Simulation summary

pristine molybdenum (110) substrate, surface Mo atom (bonded to H and 10 Mo, and to Si of the adsorbate; level with the adsorbate-free surface's top heavy atom; one of 2 alike) beside reacted SiH3 (split into SiH (on Mo) and 2 × H (on Mo)), coverage 0.89 × 10¹⁴ cm⁻²
functional: r2SCAN+rVV10
remark: other products may be lower
d(Mo–H): 1.99 Å
length of the shortest molybdenum–molybdenum bond: 2.68 Å
d$_{max}$(Mo–Mo): 3.28 Å
bond length between surface Mo and adsorbate Si: 2.46 Å